Calculated properties

r2SCAN+rVV10 run on a free-standing (001) film of 6 cation layers cut from tetragonal (P42/nmc) Hf0.5Zr0.5O2, indexed on a 3.6 × 3.6 × 5.2 Å cell, Hf and Zr in alternate planes, with 1 × (3 O replaced by 2 N) on each face per 26 Å² cell (remark: not checked against measurements; the film left that phase as it relaxed, and what it became depends on the search; the bare film is only metastable) finished: energy to replace 3 O of the bare film with 2 N, using NH3 and producing H2O (negative if favored) = 5.347 eV
binary-encounter-Bethe (BEB) theory on Hartree-Fock orbitals with an ωB97M-V threshold run on gaseous SbCl2(NEtMe), name: dichloro(ethylmethylamido)antimony (remark: this method missed its lab check) finished: peak value of the total electron ionisation cross-section Q_ion = 20.2 Å²
r2SCAN with HSE06 band edges run on YAG (yttrium aluminium garnet) in Ia-3d, iridium at the aluminum position, on the 16a site with 6 O neighbours at a mean 1.92 Å (remark: such peaks were too low in GaN) finished: peak emission energy Eem for electron capture at charge +1 (if radiative) = 2.65 eV
PBE0-D3(BJ)//ωB97X-D3(BJ) run on product complex of the gas-phase ligand exchange Rh(acac)(cod) + Al(CH3)2Cl → Rh(cod)Cl + Al(acac)(CH3)2, singlet; acac: acetylacetonate, cod: 1,5-cyclooctadiene (remark: not checked against measurements) finished: relative enthalpy at 298 K (vs. separated reactants) = -150.5 kJ/mol
HSE06 on r2SCAN geometries run on amorphous In-Zn oxide (In:Zn = 1:5), Zn atom (bonded to 4 O; 2.49 Å from the defect) at interstitial H (charge -1; as a hydroxyl; nearest metals Zn at 2.0 Å, Zn at 2.3 Å, Zn at 2.5 Å, Zn at 2.5 Å and Zn at 2.8 Å) (remark: such values missed their lab check; a learned potential made the glass; it may ionize in a larger cell; metals trap two of the electrons, and in HSE06 such forms are almost never as stable as charge +1) finished: ⁶⁷Zn C_Q = 21.9 MHz
HSE06 run on beta-trisilicon tetranitride, niobium at the silicon position, charge 0, spin 1/2, about Cs symmetry finished: total spin-up minus spin-down population of the N atoms = 0.19 electrons, total spin-up minus spin-down population of the Nb atoms = 0.72 electrons, total spin-up minus spin-down population of the Si atoms = 0.09 electrons
G₀W₀@r2SCAN + r2SCAN relaxation energies run on silicon carbodiimide nitride (Si2CN4) in Aea2, ruthenium interstitial (remark: a lower state may be missing; less sure for a partly filled d or f shell; the host's gap may be too narrow; not converged with the cell's size; not checked against measurements) finished: (+/0) CTL above the VBM = 3.04 eV, (0/2-) CTL above the VBM = 4.45 eV
DD-r2SCAN run on gallium monoarsenide (GaAs), nickel at the gallium position, in its lowest form at each charge finished: relaxation volume in charge state -2 with the Fermi level at the valence band maximum = -4.7 Å³, ΔV_rel (q = -2, EF = EC) = -41.0 Å³, slope of defect formation energy vs. (001) biaxial tensile strain, charge state -2, Fermi level at VBM = 25 meV/%, minimum ∂E_form/∂ε over orientations, uniaxial tension along [110] with lateral relaxation, charge state -2, Fermi level at Ev = 0 meV/%, max ∂E_form/∂ε for [110] uniaxial stress, tension positive, maximum taken over orientations, charge state q = -2, εF = VBM = 24 meV/%
ωB97X-D3(BJ) run on product complex of the gas-phase abstraction Ru(EtCp)2 + F → Ru(cyclo[C(CHCH3)CHCHCHCH])(EtCp) + HF, doublet finished: S − ΣS(free reactants) at 298 K, 1 bar = -94.0 J/(mol K), Hirshfeld group charge Q of the atoms originating from the first reactant = 0.24 e, net unpaired spin population on the atoms from the first reactant = 1.00
LAK on r2SCAN geometries run on amorphous GaZnO_x (Ga/Zn = 2/1), Ga atom (bonded to 4 O; 3.17 Å from the defect) at an O vacancy holding one H (charge +1; as H on metal; the missing O was bonded to 2 Ga and 1 Zn; nearest metals Ga at 1.7 Å, Zn at 3.0 Å, Ga at 3.0 Å, Ga at 3.2 Å and Ga at 3.5 Å) (remark: such values missed their lab check; a learned potential made the glass; includes a lasting rearrangement of the glass) finished: C_Q(⁷¹Ga) = 19.9 MHz
rev-vdW-DF2 run on the reaction SiHCl3* → SiCl3* + H* on Si-terminated Mo3Si(110) precovered with 11.8 N per nm², 1.35 nm² cell (remark: not checked against measurements; the surface itself rearranges; the layer rearranges into a lower form than its reference; the layer rearranges into a higher form than its reference, and a lower one may exist; the layer has a lower arrangement that the search missed; may include a further rebuilding of the surface) finished: reaction energy at infinite separation of the adsorbed species = -1.42 eV
r2SCAN+rVV10 run on formerly bare VN(100) after exchanging 1.5 N per nm² for Cl at 3 Cl per N, 0.67 nm² cell (remark: its electronic state is in doubt) finished: mean QTAIM (Bader) atomic charge in the starting surface, surface V subsequently bonded to 1 added Cl = 1.70 e, mean net atomic charge (Bader) after modification, surface V with 1 added Cl neighbors = 1.70 e, mean d(V–N) of intact back bonds, pre-modification, surface V receiving 1 added Cl = 2.035 Å, mean d(V–N) of intact back bonds, post-modification, surface V with 1 added Cl = 2.067 Å
r2SCAN+rVV10 run on hydrogenated amorphous silicon carbonitride (SiCN:H) with 21% H (modelled as Si46N32C26H28), reaction Si-H + HBr → Si-Br + H2 of one molecule with one Si-H bond, at one 1.49 Å bond picked as typical, with the attacked Si bonded to 1 H, 1 N and 2 C, and the leaving H to 1 Si (remark: barely checked against measurements; the glass is a bond-switching model; this glass's gap and easiest reactions may be those of defects; probably about 0.2 eV too low, to judge by coupled cluster on molecules) finished: reaction barrier measured from the free molecule and the empty glass = 1.71 eV, Ea (from the molecule's lowest state next to the bond) = 0.37 eV
DD-PBE0 on HSE06 geometries run on baddeleyite (zirconium(IV) oxide), complex formed by chlorine at the oxygen position and lanthanum at the zirconium position, charge -1, spin 1/2, on the O site with 3 Zr at a mean 2.09 Å, about C1 symmetry, nucleus: Cl with 2 Zr at 2.46 to 2.49 Å, 2 O at 2.60 to 2.67 Å and 1 La at 2.78 Å, part of the defect, 2.49 Å from the atom with the most spin (remark: the isotropic part lacks core polarization) finished: isotropic hyperfine parameter A_iso of chlorine-35 = -2.33 MHz, anisotropic ³⁵Cl hyperfine parameter b (A∥ = a + 2b) = -0.37 MHz
B3LYP-D4/C-PCM run on transition state in the aqueous cleavage of the Zr-N bond of ZrF3-NHZr(OH)3 (a cluster model of the oxidised surface of a nitride of Zr) by water, 3 further explicit waters, in pure water, hydrolysis; at this point: Zr-N breaks finished: internuclear distance of the scissile Zr–N bond to the leaving group = 3.480 Å
r2SCAN+rVV10 run on SiO2(101) (α-cristobalite, 4.9 single silanols/nm²), band of the bend of OH bonded to Hf and Si (the lower in wavenumber of 2 such; one mode per cell) at the reacting site before the step Hf-O-H* + SiH(NMe2)3 → Hf-O-SiH(NMe2)2* + HNMe2 (earlier: HfCl4 binds at O-H and loses Cl as HCl, then H2O replaces the grafted group's Cl with OH, releasing HCl (three times)), 1.6 nm² cell (remark: less sure, as it couples to atoms that were held) finished: portion of the band attributable to the stated motion = 63 %